Calculated properties

Q: What does DFT-r2SCAN give for CaPd6BAs [No. 216]?
A: The energy of formation is -0.39 eV/atom.